| Compound | Symmetry | System | Functional | Remark | Result |
|---|---|---|---|---|---|
| Ca2In | Pnma | (010) surface, 10.6 Å film | rev-vdW-DF2 | - | density of states within about 0.2 eV of the Fermi energy 0.899 states/eV per atom |
| Ni3Ir | P4/mmm | (110)-oriented surface, 5.5 Å film | PBEsol+DMFT | - | calculated E_gap 0.0 eV |
| Sc5Pd4Au | P4/mmm | - | PBEsol | - | E_form -0.9 eV/atom |
| tetragonal CaSi2 | - | cadmium atom occupying a calcium lattice site (Cd_Ca), 1 in 18 | HSEsol | - | density of states within about 0.4 eV of the Fermi energy 0.249 states/eV per atom |
| LuNbO4 | I41/amd | - | DD-RSH-CAM | - | median optical transition energy E_med 11.70 eV |
| TaTiC | R3m | - | HSE12 | - | density of states within about 0.4 eV of the Fermi energy 0.386 states/eV per atom |
| ordered Pd3PtZn1.5Cd0.5 | I4mm | - | r2SCAN | - | Debye temperature Θ_D from the average sound velocity 296.7 K |
| NaGaGeO4 | I-4 | S substituting for O, 1 in 20 | vdW-DF3-opt1 | - | calculated largest eigenvalue gap in the neighborhood of the Fermi level 2.780 eV; calculated HOMO-LUMO energy gap ΔE_HL 2.780 eV |
| Rb5KBr6 | Cm | - | r2SCAN | doubtful | hole eff. mass (directional harmonic avg.) 1.629 m0 |
| ReLiO3 | R3c | (11-20)-oriented surface, 5.1 Å film | HSE12 | doubtful: it includes the strain energy of another functional's geometry | surface energy 1.0 J m-2 |
| BaPb3 | R-3m | (0001) surface, 14.3 Å film | HSE12s | - | work function φ 3.2 eV |
| Cu3Au2Pt2 | P-1 | - | r2SCAN | - | a-axis lattice constant 2.793 angstrom; lattice parameter b 6.032 angstrom; unit-cell parameter c 6.716 angstrom; density ρ 16.01 g/cm3; avg. NN distance r_NN 2.616 angstrom; closest atom–atom distance 2.593 angstrom |
| BiFr2F6 | - | (10-11)-oriented film, about 8 Å thick (on the ordered crystal's own axes), with Cl for the outermost F | PBEsol | - | avg. NN distance r_NN 2.462 angstrom; separation of the outermost nuclei along the surface normal 7.843 angstrom; nearest-neighbor distance between a substituted site and the rest of the film 2.580 angstrom |
| In2Si2O7 | Fd-3m | Ge substituting for O (4-fold site), 1 in 28 | HSE06 | - | calculated largest eigenvalue gap in the neighborhood of the Fermi level 2.075 eV; calculated HOMO-LUMO energy gap ΔE_HL 2.075 eV |
| IrCo7 | Fm-3m | neutral Co vacancy (next to 10 Co and 2 Ir), 32-atom cell | r2SCAN | - | density of states within about 0.4 eV of the Fermi energy 0.775 states/eV per atom; spin polarization near E_F -63.96 %; total spin moment per cell 55.22 μB; maximum local spin moment 2.028 μB |
| CoTi6S2 | P31m | neutral vacant titanium site (Va_Ti) (12-fold site), 27-atom cell, from the pure elements | PET-OMat-S (machine-learned potential) | - | E_f 1.7 eV |
| Co3Cu4Al7 | P4/mmm | - | PBEsol | doubtful | density of states within about 0.4 eV of the Fermi energy 0.348 states/eV per atom |
| TaFr2OCl5 | I4mm | (100)-oriented surface, 3.5 Å film | SOGGA | doubtful: it includes the strain energy of another functional's geometry | surface energy 0.1 J m-2 |
| TiMoSn | I4/mmm | - | LAK | - | density of states within about 0.4 eV of the Fermi energy 0.716 states/eV per atom |
| RuWV4 | P4/mmm | (110)-oriented surface, 8.4 Å film | r2SCAN | - | surface energy 3.1 J m-2 |
| NaCl-type ScSe | - | zirconium atom occupying a scandium lattice site (Zr_Sc), 1 in 16 | r2SCAN+rVV10 | - | density of states within about 0.4 eV of the Fermi energy 0.632 states/eV per atom |
| ordered Sn0.75Ge0.25Te0.625Se0.375 | Immm | - | LDA | doubtful: it includes the strain energy of another functional's geometry | Sn3GeTe4–Sn3GeSe4 mixing energy (P4/mmm endmembers as reference) 14.12 meV per atom |
| InAl4As2Sb3 | Cm | - | PBEsol | - | E_form -0.2 eV/atom |
| BiCuSr | R3m | - | PBEsol | - | lowest zone-center optical phonon frequency (negative if imaginary) 45.30 1/cm |
| ordered W0.75Mo0.25S1.75Se0.25 | Pm | ultrathin sheet, 1 layer | r2SCAN+rVV10 | doubtful | IP 5.8 eV |
| NiAs-type SnAu | - | zinc atom occupying a gold lattice site (Zn_Au), 1 in 16 | HSE06 | - | ΔE_sub 0.3 eV |
| Ga2In2BAs5 | I-4m2 | - | HSE06 | - | calculated minimum vertical band gap 0.597 eV; hole eff. mass (directional harmonic avg.) 0.111 m0 |
| RhAsTe | P213 | - | r2SCAN+D3(BJ)+SOC | - | E_form -0.6 eV/atom |
| IrB2 | Pmmn | (100)-oriented surface, 6.3 Å film | TM | - | calculated E_gap 0.0 eV |
| SnRuVTi | F-43m | (110)-oriented surface, 6.7 Å film | r2SCAN | - | net magnetization 0.7 μB/atom |
| ordered ZrTa0.5Nb0.5N2 | P3m1 | neutral boron interstitial (B_i), 32-atom cell, from the pure elements | SevenNet-l3i5 (machine-learned potential) | - | E_f 2.9 eV |
| Hf3S2SeTe3 | R3 | ultrathin sheet, 4 layers | HSE06+D3(BJ) | doubtful: this k-mesh is coarse for a metal | E_vac − E_CBM 4.8 eV |